First-principles data

rutile (110) TiO2/GeO2 SL, 1 and 1 cation planes in turn, stress-free, space group Pmmm, the ideal rutile cell's axes a ≤ b, single domain at 0 K and fixed strain / DFT (LDA) (remark: the same calculation in r2SCAN+rVV10 missed its lab check; functionals disagree on whether it's polar; undoped rutile TiO2 comes out much too soft) / out-of-plane ε_r between E = ±1 MV/cm 27.5 / induced polarization perpendicular to the layers at E = 1 MV/cm 2.35 μC cm⁻² / volumetric energy density on charging to 1 MV cm⁻¹ perpendicular to the layer planes 1.18 J/cm³